Computed values

According to PET-OMat-S (machine-learned potential), a neutral Bi interstitial in La5As4Bi [I4/mmm] (30-atom cell, from the pure elements) has a formation enthalpy of 2.76 eV.

According to HSE06, the neutral V_N defect in spinel SnGe₂N₄ (28-atom simulation cell) has a calculated largest spacing between adjacent energy levels near the Fermi level of 1.885 eV and a calculated energy gap between occupied and unoccupied states of 0.000 eV.

At the PET-OMat-S (machine-learned potential) level, IrNi₆Cu₃Ag₂ [No. 71] shows a polycrystalline transverse sound velocity of 2.319 km/s and a Debye temperature from elastic constants of 334.2 K.

According to LDA, CdHg₄SeS₄ [No. 1] (remark: doubtful: it includes the strain energy of another functional's geometry) has a CdHg₄Se₅–CdHg₄S₅ mixing energy (I-4 endmembers as reference) of 2.040 meV per atom.

At the r2SCAN level, Mn₃BeSe₄ [No. 215] (remark: not the ground state) shows a total magnetic moment per atom of 1.88 μB/atom.

According to HISS, LaCo₂ [No. 191] has an electronic density of states near the Fermi level (within about 0.4 eV) of 0.444 states/eV per atom, a spin polarization near the Fermi level of -23.17 % and a largest atomic spin magnetic moment of 1.890 Bohr magnetons.

At the AM05 level, the Pb_Ag defect in AgInSn₂ [No. 123] (1 in every 9 substituted) (remark: doubtful: it includes the strain energy of another functional's geometry) shows a substitution energy E_sub of 0.42 eV.

At the r2SCAN+D3(BJ)-ATM level, the GeSiO₄(010) surface [No. 65] (9.2 Å thick film) shows a calculated smallest direct gap of 2.859 eV.